In<sub>3</sub>S<sub>4</sub> (I4<sub>1</sub>/amd), Cd on the In site (Cd<sub>In</sub>) (6-fold site), on 1 of 12 sublattice sites
functional: r²SCAN
remark: doubtful: the k-mesh, or the interpolation on it, may be too coarse
cell parameter a: 7.811 Å
c lattice constant: 10.98 Å

MgIrPtZn (F-43m), Ag on the Pt site (Ag<sub>Pt</sub>), on 1 of 8 sublattice sites
functional: r²SCAN
cell parameter a: 6.124 Å
avg. dopant–NN distance (8 neighbors): 2.680 Å
ΔV/V (per-atom volumes): 0.585 %